First-principles data

| Crystal | System | Method | Remark | Result |
|---|---|---|---|---|
| adsorbed SiCl(CH$_{3}$)$_{3}$ on Ni(111) | - | rev-vdW-DF2 | - | change in zero-point energy upon adsorption 0 eV; net charge of the adsorbed species by Bader analysis 0.01 e; ΔΦ upon adsorption (1 adsorbate per 0.85 nm²) -1.34 eV; highest unscaled harmonic adsorbate frequency ω$_{max}$ 3031 cm-1 |
| α-cristobalite SiO2(101) with 4.9 single silanols per nm² | band of the Si-O stretch of O bonded to Hf and Si (mixed with the Hf-O stretch of O bonded to Hf and Si; motion of the slab's own bonds; one mode per cell) at the reacting site after the step O-H* + HfCp(NMe2)3 → O-Hf(C5H5)(NMe2)2* + HNMe2, 1.6 nm² cell | rev-vdW-DF2 | the product may have lower forms | mean internuclear distance r of the bonds taking part in the stretch 1.611 Å |